Within HSE06, on the structure from r2SCAN, of the electrons alone, at long wavelengths, CsSb2F7 [C2/c] is found to have a Δn (HSE06) of 0.058 and a HSE06 refractive index of 1.569.
The (11-2) surface of NiCrO4·H2O [C2/c] was studied in r2SCAN+U, where its surface energy σ equals 0.46 J/m².
Within r²SCAN, Sn7TiO16 [Immm] is found to have a largest eigenvalue of κ_lat (r2SCAN, phonon BTE, T = 300 K) of 24.69 W/mK and an increase in κL from natural abundance to isotopically pure at 300 K in r2SCAN of 3.02 %.
Within Boltzmann equation in PBEsol, chalcopyrite CuGaTe2 [I-42d] (temperature: 300) is found to have an isotropic average of κph at T = 300 K from the Peierls-Boltzmann equation at the PBEsol level of 12.87 W/mK, a lattice thermal conductivity along the least conductive direction at 300 K (BTE, PBEsol) of 12.84 W/mK, a ratio of κph in the most conductive direction to that in the least conductive (300 K, Boltzmann equation, PBEsol) of 1.00, an average phonon linewidth-to-frequency ratio at 300 K from the Boltzmann transport equation with PBEsol of 1.03 % and a ratio of off-diagonal to total phonon thermal conductivity at 300 K in a PBEsol BTE calculation of 1.41 %. When it is measured, the thermal conductivity is 0.064 W/(cm K) (chalcopyrite).
Within r2SCANh, Li2CaSiO4 (lithium calcium silicate) [I-42m] is found to have a formation enthalpy of -2.93 eV/atom.
Within r2SCAN+rVV10, the (101) surface of Pb3GeS4 [Pmn21] is found to have a surface energy σ of 0.40 J/m².
The (210) surface of La2ZrO5 [Pnma] was studied in r²SCAN, where its VBM depth below vacuum equals 5.95 eV.
AlZn3Sr3 [Cmcm] was studied in r²SCAN, where its G equals 20 GPa and its elastic modulus (E) equals 51 GPa.
SnPbTeSe [R3m] was studied in HSE06+D3, where its formation enthalpy equals -0.44 eV/atom.
Within r²SCAN, In5Cu2Zr4(100) surface [P2/m] is found to have a surface energy σ of 1.20 J/m².
Within r²SCAN, OsCoMn6(221) surface [Cmmm] is found to have a work function φ of 4.57 eV.
Within Boltzmann equation in r2SCAN+rVV10, ordered AgIn0.5Al0.5Te2 [I-4] is found to have a fractional contribution of intermode tunnelling to κph at T = 300 K from the phonon Boltzmann equation in r2SCAN of 5.28 %, a ratio of maximum to minimum directional lattice thermal conductivity at 300 K from the Boltzmann transport equation with the r2SCAN functional of 1.08, a lattice thermal conductivity along the least conductive direction at 300 K (BTE, r2SCAN) of 1.38 W/mK, a r2SCAN Boltzmann-equation mean phonon linewidth relative to frequency at 300 K of 3.78 % and an average κL at 300 K (BTE, r2SCAN) of 1.45 W/mK.
AlZn2AgSe4 [I-4] (bands: hse06, direction: fastest, kelvin: 300, field: 100, length: 50) was studied in ensemble Monte Carlo (on r2SCAN's valleys corrected by HSE06), where its electron v_avg from x = 0 to 50 nm under an applied field of 100 kV/cm equals 3.16 10⁷ cm/s and its Monte Carlo electron mobility along the field equals 750 cm2/V·s.
Within r2SCAN, from the optical spectrum, WTa3Te2S6 [Imm2] is found to have a plasma frequency of the conduction electrons of 2.18 eV.
ZnPd5P(101) surface [P4/mmm] was studied in r²SCAN, where its surface energy σ equals 1.51 J/m².
Ru2ThB2 [Fddd] was studied in r²SCAN, where its total magnetic moment per atom equals 0.00 Bohr magnetons per atom.